Simulation summary

Formula  Space group  Theory  Density of electronic states at ε_F [per eV per atom]
U₃CrLi₄S₈  C2/m  DFT (r2SCAN)  0.19
ordered Hf₀.₅Ti₀.₅CoIrZn  P4̄m2  DFT (r2SCAN)  0.30
Ga₃Ni₄Ti₂  C2/m  DFT (r2SCAN)  0.60
Rh₆Ti₅Sc  Cmmm  DFT (r2SCAN)  0.65
Ba2AgZn2  C2/m  DFT (r2SCAN)  0.80
FeMn₄C₂  C2  DFT (r2SCAN)  0.50
ZnAuZr₄  P4/mmm  DFT (r2SCAN)  0.79
Fe₄GdB  P6/mmm  DFT (r2SCAN)  0.39
Zr₃N  Cmme  DFT (r2SCAN)  0.58
SnErLi  P6₃mc  DFT (r2SCAN)  0.18
CuAg₂Cl₆  P2₁/c  r²SCAN+U+rVV10  0.054
Sc2HfZr3N6  C2/m  DFT (r2SCAN)  0.26
Mn2RhPt9  P4/mmm  DFT (r2SCAN)  0.97
ZnPt₃Ba₃  Cmcm  DFT (r2SCAN)  0.55
SnRuNiMg  F4̄3m  DFT (r2SCAN)  0.47
RhPtCuSn  F-43m  DFT (r2SCAN)  0.67
Fe₃Ca₈N₈  C2/m  DFT (r2SCAN)  0.12
Cr2ZrSbO8  Cmmm  r²SCAN+U  0.30
GaAg₂Ca₂  C2/m  DFT (r2SCAN)  0.58
Ce₂N₂H  P3̄m1  DFT (r2SCAN)  1.08
CuMnTi₂  P4/mmm  DFT (r2SCAN)  0.89
ZnRhNiZr  F4̄3m  DFT (r2SCAN)  0.70
Ga₃NbTi₂  Cmmm  DFT (r2SCAN)  0.50
PtPdScY  Amm2  DFT (r2SCAN)  0.63